bare, unpassivated amorphous InGaZnO₄, surface Ga atom (bonded to 3 O, and to N of the adsorbate; 1.9 Å below the adsorbate-free surface's top heavy atom) beside intact adsorbed Ta(NMe2)5, adsorption density 0.86 nm⁻² | r2SCAN ΔSCF on r2SCAN+rVV10 geometries (remark: its lab check passed, but had no case like this; one small patch, and a learned potential made the glass; partly dissociated, with a bond stretched by over 18%; at best metastable, as a reacted form is lower; a bond of the surface opens) | Ga 2p3/2 BE shift from the substrate signal: -0.19 eV | initial-state component of the Ga 2p3/2 binding energy shift with respect to the substrate line: -0.14 eV | Ga 2p3/2 XPS shift due to final-state effects, measured from the substrate's own peak: -0.05 eV